DFT results

Cu2ZnSnS4 (Pmn21, no. 31), at 8 GPa; DFT-r2SCAN; median optical transition energy: 5.293 eV